{"compound": "In dangling bond with two As and two O back-bonds close to the interface between Al₂O₃ and the In-terminated InAs(001) surface", "system": "1.0 Å into the InAs from interface 1, the upper cation-terminated (001) face of InAs against Al2O3, total charge 0, reaction: In• + HF → In-F + H", "method": "HSE06 + transition-state theory with a kT/h prefactor", "remark": "one path at one site in one model; the released atom ends up bonded, not free; an end point may not be fully relaxed; may include a change elsewhere in the stack; a carrier stays in the bands, so the reacting atoms have another charge; not checked against measurements", "log10 of the backward rate constant in s⁻¹, including ZPE correction, at 125 °C": 9.8, "log10 of the backward rate constant in s⁻¹, including ZPE correction, at 400 °C": 11.3}
{"compound": "Si dangling-bond defect of the Si_2O≡Si type near the interface of Al₂O₃ on Si(001)", "system": "0.6 Å into the Si from interface 2, the lower (001) face of Si against Al2O3, total charge 0, reaction: Si• + HCl → Si-Cl + H", "method": "HSE06 + transition-state theory with a kT/h prefactor", "remark": "one path at one site in one model; the released atom ends up bonded, not free; an end point may not be fully relaxed; more than one step, with one saddle converged; not checked against measurements", "log10 of the backward rate constant in s⁻¹, including ZPE correction, at 125 °C": -3.4, "log10 of the backward rate constant in s⁻¹, including ZPE correction, at 400 °C": 3.5}
{"compound": "dangling bond of O3≡Ge• type near the Ge(001)/GeO₂ interface", "system": "3.7 Å into the amorphous GeO2 from interface 2, total charge 0, reaction: Ge-H + HCl → Ge-Cl + H2", "method": "r²SCAN + transition-state theory with a kT/h prefactor", "remark": "one path at one site in one model; an end point may not be fully relaxed; not checked against measurements", "log10 of the backward rate constant in s⁻¹, including ZPE correction, at 125 °C": -12.1, "log10 of the backward rate constant in s⁻¹, including ZPE correction, at 400 °C": -1.7}
{"compound": "oxygen vacancy (V_O) close to the interface between amorphous Y₂O₃ and amorphous SiO₂", "system": "0.7 Å into the amorphous Y2O3 from interface 1, total charge 0, reaction: the O vacancy + H2 → 2 H on its cations", "method": "HSE06 + transition-state theory with a kT/h prefactor", "remark": "one path at one site in one model; the H2 is bound to the site; not checked against measurements", "log10 of the backward rate constant in s⁻¹, including ZPE correction, at 125 °C": -3.6, "log10 of the backward rate constant in s⁻¹, including ZPE correction, at 400 °C": 3.4}
{"compound": "Ge dangling-bond defect of the Ge_2O≡Ge type near the interface of HfO₂ on Ge(001)", "system": "0.4 Å into the Ge from interface 2, the lower (001) face of Ge against HfO2, total charge 0, reaction: Ge-H + H′2 → Ge-H′ + HH′", "method": "RPBE + transition-state theory with a kT/h prefactor", "remark": "one path at one site in one model; an end point may not be fully relaxed; more than one step, with one saddle converged; not checked against measurements", "log10 of the backward rate constant in s⁻¹, including ZPE correction, at 125 °C": 7.0, "log10 of the backward rate constant in s⁻¹, including ZPE correction, at 400 °C": 9.7}
{"compound": "intact Si–O bond near the amorphous Al₂O₃/amorphous SiO₂ interface", "system": "0.4 Å into the amorphous Al2O3 from interface 1, total charge 0, reaction: Si-O + HF → Si-F + H-O", "method": "HSE06 + transition-state theory with a kT/h prefactor", "remark": "one path at one site in one model; an end point may not be fully relaxed; not checked against measurements", "log10 of the backward rate constant in s⁻¹, including ZPE correction, at 125 °C": 2.8, "log10 of the backward rate constant in s⁻¹, including ZPE correction, at 400 °C": 7.2}
{"compound": "a regular O atom near the interface of Al2O3 on cation-terminated In0.5Ga0.5As(001)", "system": "1.5 Å into the amorphous Al2O3 from interface 2, the lower cation-terminated (001) face of In0.5Ga0.5As against Al2O3, total charge +1, reaction: H in a bond of the channel → H on the interface's O", "method": "r²SCAN + transition-state theory with a kT/h prefactor", "remark": "one path at one site in one model; the bonds that change differ from those named; the products have a lower arrangement; not checked against measurements", "log10 of the backward rate constant in s⁻¹, including ZPE correction, at 125 °C": -4.2, "log10 of the backward rate constant in s⁻¹, including ZPE correction, at 400 °C": 3.0}
{"compound": "•N=Si2 center near the interface of Si₄O₅N₂ on Si(001)", "system": "3.7 Å into the amorphous Si4O5N2 from interface 2, total charge +1, reaction: N-H → bare N + H on a nearby anion", "method": "HISS + transition-state theory with a kT/h prefactor", "remark": "one path at one site in one model; the products have a lower arrangement; a carrier stays in the bands, so the reacting atoms have another charge; not checked against measurements", "log10 of the backward rate constant in s⁻¹, including ZPE correction, at 125 °C": 8.8, "log10 of the backward rate constant in s⁻¹, including ZPE correction, at 400 °C": 10.7}